First-principles data

## Pd₂CuIn (space group P4/mmm)
GGA-PBEsol results
electrical resistivity at 300 K: 7 μΩ cm

## NaHg3 (space group P63/mmc)
GGA-PBEsol results
magnetic moment: 0.0 μ_B/atom